DFT results

the gas-phase dissociation Co(CF3)(CO)3⁺ → Co(CO)3 + CF3⁺ was studied in ωB97M-V//ωB97X-D3(BJ) (remark: not checked against measurements; the double hybrid and the other functionals disagree), where its dissociation energy at 0 K equals 3.36 eV.

Within ωB97M-V//ωB97X-D3(BJ), the gas-phase dissociation La(OH)(OiPr)2⁻ → La(OH)(OiPr) + OiPr⁻ (remark: not checked against measurements) is found to have a dissociation energy at 0 K of 3.37 eV.